formula; case; functional; remark; result
periodic (100) heterostructure of rutile-structured TiO₂ and HfO₂; 3 and 1 cation planes in turn, stress-free, space group P2, the ideal rutile cell's axes, single domain at 0 K and fixed strain; LDA; "the same calculation in r2SCAN+rVV10 missed its lab check; the cell is polar, so this may be a frozen ferroelectric's response; undoped rutile TiO2 comes out much too soft"; "smallest principal value of the zero-frequency dielectric tensor 69.4; middle eigenvalue of the static dielectric tensor 84.5; largest principal static dielectric constant 192"
clean Ir(111) surface; reaction SiMe3(NMe2) → SiMe3* + NMe2* (SiMe3(NMe2) = (dimethylamino)trimethylsilane), A = 1.02 nm² per cell; rev-vdW-DF2//r²SCAN+rVV10; "not checked against measurements; a structure isn't fully relaxed"; reaction energy from the separated reactants to the adsorbed products, with the surface annealed -1.41 eV
non-crystalline Si₂N₂O; reaction Si-O + HBr → Si-Br + H-O of one molecule with one Si-O bond, at one Si–O–Si linkage of 120°, 1.62 Å breaking bond selected for a low-energy saddle point, target Si bonded to 2 O and 2 N, leaving O to 2 Si; r²SCAN on r²SCAN+rVV10 geometries; "the same calculation in r2SCAN+rVV10 missed its lab check on reaction energies; a learned potential made the glass; the attacked bond doesn't fully break"; energy change on reaction, starting from the free gas and the gas-free glass (negative when favoured) 1.03 eV
gas-phase protolytic ligand exchange between MoF₆ and HN(CH₃)₂ forming Mo(N(CH₃)₂)F₅ and HF; -; transition-state theory with Eckart tunneling on PBE0-D3(BJ)//ωB97X-D3(BJ); the same calculation in ωB97M-V missed its lab check on rates; "log10 k at 100 °C (high-pressure limit, k in cm³ molecule⁻¹ s⁻¹) -21.6; log10 k at 200 °C (high-pressure limit, k in cm³ molecule⁻¹ s⁻¹) -20.1; log10 k at 300 °C (high-pressure limit, k in cm³ molecule⁻¹ s⁻¹) -19.1; log10 k at 400 °C (high-pressure limit, k in cm³ molecule⁻¹ s⁻¹) -18.4"